Computed values

Task: estimate the r2SCAN+D4 result for rhombohedral Hg3ZnSTe3 (R3m, rhombohedral).
Answer: enthalpy of formation -0.3 eV per atom

Task: estimate the GGA-PBEsol result for tetragonal ZrIn2Ga (I4/mmm, tetragonal).
Answer: enthalpy of formation -0.4 eV per atom

Q: What does HSE give for orthorhombic Ag5Cu (Pmmm, orthorhombic)?
A: The enthalpy of formation is 0.0 eV per atom.

Q: What does TM give for monoclinic LiCuSi4P6 (Cm, monoclinic)?
A: The enthalpy of formation is -0.2 eV per atom.

Task: estimate the GGA-PBEsol result for triclinic Ga2Al2TeSe5 (P1, triclinic).
Answer: enthalpy of formation -0.6 eV per atom

Q: What does r²SCAN give for monoclinic Ge4Si3C (Pm, monoclinic)?
A: The enthalpy of formation is 0.3 eV per atom.

Task: estimate the r²SCAN result for Mg2PbSnS4 (P2/m).
Answer: enthalpy of formation -1.1 eV per atom

Q: What does GGA-PBEsol give for monoclinic Mg2ZnCdTe4 (Pm, monoclinic)?
A: The enthalpy of formation is -0.6 eV per atom.